Simulation summary

[GGA-PBEsol] rhombohedral HgZn₆S₇ in R3m: volume = 20.0 Å³/atom
[r2SCAN+rVV10] trigonal Ir₇Ni₂ in P3̄1m: volume = 13.4 Å³/atom